[SevenNet-0 (machine-learned potential)] Ag6BSi2 in P-62m (remark: without LO-TO splitting): highest optical phonon frequency at Γ = 356 cm^-1